Compound	Method	Remark	Result
YGa₂ on a 4H-SiC (0001̄) substrate	r2SCAN with HSE06 band edges	this method failed its lab check	n-type SBH 1.96 eV; p-type SBH 1.18 eV
interface between a-Tb₀.₉Sc₀.₁O₁.₅ and 4H-SiC	r2SCAN with hybrid band edges	a learned potential made the glass; this method failed a lab check: barrier for electrons; 4f levels left out	electron barrier from 4H-SiC into Tb₀.₉Sc₀.₁O₁.₅ -0.292 eV
film of ZrSi₂ (010) on MgGeN₂ (100)	r2SCAN+rVV10 with HSE06 band edges	this method failed a lab check: a barrier's change between two metals on one substrate	n-type SBH 1.42 eV; p-type SBH 2.75 eV
Zr on a BeTe (001) substrate	r2SCAN with HSE06 band edges	this method failed a lab check: a barrier's change between two contacts on one III–V crystal; this method failed a lab check: a barrier's change between two nitrides or other such compounds on Si or Ge	n-type SBH 1.89 eV; p-type SBH 0.52 eV